When the KEuAu2Al2(010) surface [Cm, no. 8] (9.7 Å thick film) is calculated with PBE (remark: doubtful), the DOS near E_F (about ±0.2 eV) is 0.826 states/eV per atom and the spin polarization P close to the Fermi level is 36.59 %.
We ran AM05 on the (001) surface of MnP-type PtGe [Pnma] (6.0 Å film) and found that its DOS near E_F (about ±0.2 eV) is 0.439 states/eV per atom.
When the (110) facet of tetrataenite (NiFe) (5.2 Å thick film) is calculated with PBEsol, the DOS near E_F (about ±0.2 eV) is 1.004 states/eV per atom, the spin polarization P close to the Fermi level is -61.69 % and the max. atomic spin moment m_s is 2.919 Bohr magnetons.
We ran r²SCAN on a (001) film of Mn2Fe3 (about 13 Å thick ({310} on the underlying cubic axes), with Ti for the outermost Mn) (remark: doubtful) and found that its DOS near E_F (about ±0.2 eV) is 0.826 states/eV per atom, its spin polarization P close to the Fermi level is 27.09 % and its max. atomic spin moment m_s is 2.486 Bohr magnetons.
We ran vdW-DF-C09 on a (100)-oriented film of PdNi (slab thickness ca. 13 Å, Miller indices {111} in the underlying cubic lattice, Pt substitution at the outermost Pd positions) and found that its DOS near E_F (about ±0.2 eV) is 1.712 states/eV per atom, its spin polarization P close to the Fermi level is -75.12 % and its max. atomic spin moment m_s is 0.875 Bohr magnetons.
We ran WC on the Ru(0001) surface (6.4 Å thick film) and found that its DOS near E_F (about ±0.2 eV) is 0.949 states/eV per atom.
When the rock salt HfC(001) surface (11.6 Å thick film) is calculated with LDA, the DOS near E_F (about ±0.2 eV) is 0.153 states/eV per atom.
We ran LDA on the In2PAs(11-20) surface [R-3m, no. 166] (7.8 Å thick film) (remark: doubtful: the k-mesh, or the interpolation on it, may be too coarse) and found that its DOS near E_F (about ±0.2 eV) is 0.459 states/eV per atom.
We ran r²SCAN on the CuSe2(010) surface [Pnnm, no. 58] (6.1 Å thick film) and found that its DOS near E_F (about ±0.2 eV) is 0.502 states/eV per atom.
When the (001) facet of modderite (CoAs) (5.9 Å thick film) is calculated with LDA, the DOS near E_F (about ±0.2 eV) is 0.666 states/eV per atom and the max. atomic spin moment m_s is 0.000 Bohr magnetons.
We ran r²SCAN on the (001) surface of Ta2TiC3 [I4/mmm] (13.2 Å film) and found that its DOS near E_F (about ±0.2 eV) is 0.307 states/eV per atom.
We ran PBE on the NiCuZn2(110) surface [P4/mmm, no. 123] (3.8 Å thick film) and found that its DOS near E_F (about ±0.2 eV) is 0.445 states/eV per atom.
When the MnCoPdNi(110) surface [Pmm2, no. 25] (8.5 Å thick film) is calculated with PBEsol, the DOS near E_F (about ±0.2 eV) is 0.965 states/eV per atom, the spin polarization P close to the Fermi level is -51.07 % and the max. atomic spin moment m_s is 3.605 Bohr magnetons.
When the (001) surface of LiTiO2 [I41/amd] (8.4 Å film) is calculated with r²SCAN, the DOS near E_F (about ±0.2 eV) is 0.227 states/eV per atom.
We ran PBEsol on the Ir(001) surface (15.3 Å thick film) and found that its DOS near E_F (about ±0.2 eV) is 1.054 states/eV per atom.
When the LaTiSi2(110) surface [Pmn2_1, no. 31] (10.1 Å thick film) is calculated with LDA, the DOS near E_F (about ±0.2 eV) is 0.783 states/eV per atom.
We ran LDA on the NaCl-type LaTe(001) surface (19.5 Å thick film) and found that its DOS near E_F (about ±0.2 eV) is 0.787 states/eV per atom.
We ran PBEsol on the (110) surface of δ′-Ti2N [I41/amd] (7.3 Å film) and found that its DOS near E_F (about ±0.2 eV) is 0.884 states/eV per atom.
When the GeSiCSn(11-20) surface [R3m, no. 160] (5.7 Å thick film) is calculated with PBE, the DOS near E_F (about ±0.2 eV) is 0.489 states/eV per atom.
We ran PBEsol on fcc La [Fm-3m] and found that its DOS near E_F (about ±0.2 eV) is 1.762 states/eV per atom and its mean Fermi velocity ⟨v_F⟩ is 4.677 10⁵ m/s.
When the SnGe3(001) surface [C2/m, no. 12] (d_slab = 14.3 Å, hydrogen termination) is calculated with PBE+D3(BJ), the DOS near E_F (about ±0.2 eV) is 0.029 states/eV per atom.
We ran LDA on the rock salt ZrC(110) surface [Fm-3m, no. 225] (8.3 Å thick film) and found that its DOS near E_F (about ±0.2 eV) is 0.483 states/eV per atom.
We ran PBEsol on a (100)-oriented film of NbAl3 (thickness of about 8 Å, with substitution of the outermost Al by Ni) and found that its DOS near E_F (about ±0.2 eV) is 1.043 states/eV per atom.
When Pd7Ga3 [C2/m] is calculated with r²SCAN, the DOS near E_F (about ±0.2 eV) is 0.280 states/eV per atom.
When the FeSi-type RhGe(001) surface (7.3 Å thick film) is calculated with PBE, the DOS near E_F (about ±0.2 eV) is 0.643 states/eV per atom.
We ran PBEsol on the Ta3Mo2(010) surface [Fmmm, no. 69] (4.6 Å thick film) and found that its DOS near E_F (about ±0.2 eV) is 1.318 states/eV per atom.
We ran PBEsol on the NiCu2(110) surface [C2/m, no. 12] (9.9 Å thick film) (remark: doubtful) and found that its DOS near E_F (about ±0.2 eV) is 0.702 states/eV per atom.
When the CoPd(10-10) surface [P6_3/mmc, no. 194] (4.6 Å thick film) is calculated with PBEsol, the DOS near E_F (about ±0.2 eV) is 1.396 states/eV per atom, the spin polarization P close to the Fermi level is -77.57 % and the max. atomic spin moment m_s is 1.958 Bohr magnetons.
When the (001) surface of rock-salt ZrN [Fm-3m] (13.7 Å film) is calculated with r2SCAN+SOC, the DOS near E_F (about ±0.2 eV) is 0.297 states/eV per atom.
When LuAl3 [P6_3/mmc, no. 194] is calculated with PBEsol, the DOS near E_F (about ±0.2 eV) is 0.417 states/eV per atom.
When the B20 NiSi(001) surface (9.0 Å thick film) is calculated with optB86b-vdW, the DOS near E_F (about ±0.2 eV) is 0.340 states/eV per atom.
When C11b WSi2 is calculated with optB88-vdW, the DOS near E_F (about ±0.2 eV) is 0.081 states/eV per atom.